Simulation summary

According to optPBE-vdW, WRh4Pt4 in I4/mmm has a density of states within about 0.2 eV of the Fermi level of 0.973 states/eV per atom.
At the HSE06 level, the (11-20) surface plane of Ca3La2 in R-3m (7.5 Å thick film) shows a density of states within about 0.2 eV of the Fermi level of 1.025 states/eV per atom.